Compound & Symmetry & Case & Theory & Remark & Result \\
\hline
Ti (titanium) & P6₃/mmc, no. 194 & random distribution of Si on the Ti sublattice, N_defects/N_sites = 3.1/100 & GGA-PBEsol & - & closest Si···Si contact 2.97 Å; minimum Si–Ti nearest-neighbor distance 2.66 Å; closest Ti···Ti contact 2.71 Å \\
nitrogen substituting for oxygen in amorphous indium zinc oxide with In:Zn = 5:1 & - & at an O site originally bonded to Zn at 2.04 Å, In at 2.27 Å, In at 2.32 Å, In at 2.43 Å, In at 2.53 Å & HSE06 & a learned potential made the glass; not checked against measurements, and a related check on crystals missed; one site in one model & (+1/-1) thermodynamic transition level above the valence band edge 1.58 eV \\
α-Al2O3 & R-3c & interstitial Al, charge +2, spin 1/2, about C3 symmetry, nucleus: O with 4 Al at 1.85 to 1.97 Å, 4.34 Å from the atom with the most spin, mean of 3 alike & PBEsol on HSE06 geometries & this charge is never the stable one & ¹⁷O Fermi contact term -10.7 MHz; oxygen-17 anisotropic hyperfine constant b, defined by A∥ = a + 2b -0.68 MHz; e²qQ/h for ¹⁷O 2.06 MHz; net unpaired spin inside the atomic Voronoi polyhedron 0.006 electrons \\
the reaction WI2* → WI* + I* on W(110) & - & - & r²SCAN+rVV10//rev-vdW-DF2 & the same calculation in rev-vdW-DF2 missed its lab check; a bond is so stretched that an adsorbate may be little more than its pieces; the path may not begin at the reactant's pose & forward activation barrier from the adsorbed reactant 0.41 eV \\
detachment of CF₃C(O)CC(CF₃)O from the Cu adatom of Cu(CF₃C(O)CC(CF₃)O)* on Cu(111), with CF₃C(O)CC(CF₃)O remaining on the surface & - & - & harmonic transition-state theory on optB88-vdW//rev-vdW-DF2 & the same calculation in rev-vdW-DF2 missed its lab check on barriers & log10(k_1/s⁻¹), forward step, T = 200 °C 10.6; log10(k_1/s⁻¹), forward step, T = 300 °C 10.9; log10(k_1/s⁻¹), forward step, T = 400 °C 11.1; log10(k_rev/s⁻¹) at 300 °C, per site at unit coverages 12.4 \\
polar o-phase of Hf₀.₅Zr₀.₅O₂ (Pca2_1) with Si substituting 6.25% of the cations and 3.12% of the O sites left vacant without charge compensation & - & σ = 0, Hf₁₅Zr₁₅Si₂O₆₂ SQS (one configuration), monodomain, direction 1 = longest axis, direction 3 = +P defined from the fluorite structure & GGA-PBEsol & not checked against measurements; the polar phase is strongly distorted; functionals disagree widely & piezoelectric stress constant e33 -1.39 C m⁻² \\
amorphous InGaZnO_x (In/Ga/Zn molar ratio 1/1/2) & - & O atom (bonded to 2 In and 1 Zn; 3.36 Å from the defect) at interstitial H (charge -1; as a hydroxyl; nearest metals Ga at 2.3 Å, Zn at 2.4 Å, Zn at 2.5 Å, Ga at 2.6 Å and In at 2.8 Å) & r²SCAN & not checked against measurements; a learned potential made the glass; metals trap two of the electrons, and in HSE06 such forms are almost never as stable as charge +1; includes a lasting rearrangement of the glass; without the cell's charged background, about 0.2 eV higher per unit of positive charge; with the core hole its sign may differ & O 1s binding energy shift without final-state effects, relative to the O average in the defect-free film -0.79 eV; initial-state O 1s core-level binding energy shift relative to the same atom in the defect-free structure 0.06 eV \\
the reaction C2H5* + O* → C2H4* + OH* on Ru(10-11) & - & - & r²SCAN+rVV10//rev-vdW-DF2 & the same calculation in rev-vdW-DF2 missed its lab check; a lower path, on which other bonds change too, may exist & E_TS − E_IS, with the reactants adsorbed separately as the initial state 1.19 eV \\
reaction Ta(N(CH3)2)3(NH)* → Ta(HN(CH3)2)(N(CH3)2)2N* on N-terminated ε-TaN(10-11) & - & - & RPBE//rev-vdW-DF2 & - & forward activation barrier from the adsorbed reactant 1.28 eV \\
diamond cubic silicon & - & C on a lattice site next to Zn on a lattice site, net spin moment: 1 μB for charge -1, 0 μB for charge -2 & r²SCAN & - & configuration coordinate displacement ΔQ for the -1/-2 transition 1.21 amu^½ Å; largest shift in atomic position between the relaxed -1 and -2 charge states 0.08 Å \\
reaction Al(N(CH3)2)(Me-amd)* → Al(N(CH3)2)* + Me-amd* on Al-terminated RuAl(100) & - & Me-amd: N,N'-dimethylacetamidinate & r²SCAN+rVV10//rev-vdW-DF2 & the same calculation in rev-vdW-DF2 missed its lab check & forward activation barrier from the adsorbed reactant 0.64 eV \\
amorphous SiO₂ with 4.1×10¹⁴ OH/cm² & - & reaction [C2H2N3]* + Ru(EtCp)2 → EtCp* + [C2H2N3]Ru(EtCp) (Ru(EtCp)2 = bis(ethylcyclopentadienyl)ruthenium) at a full inhibitor layer of 1,2,4-triazole (bound by triazole + OH* → C2H2N3* + H2O; 3.4 per nm²), less one molecule per cell,, 1.45 nm² slab cell, gas phase at 10 Pa & transition-state theory on rev-vdW-DF2//r²SCAN+rVV10 & not checked against measurements; a higher saddle may lie on the way; from a constrained structure, not a true saddle; one patch of a glass that a learned potential made; the by-product is still bonded; the slab has a lower form; with estimated vibrations & common logarithm of the net per-site reaction rate in s⁻¹ at 150 °C, competition from other reactions ignored -36.9; common logarithm of the net per-site reaction rate in s⁻¹ at 250 °C, competition from other reactions ignored -30.5; common logarithm of the net per-site reaction rate in s⁻¹ at 350 °C, competition from other reactions ignored -26.1 \\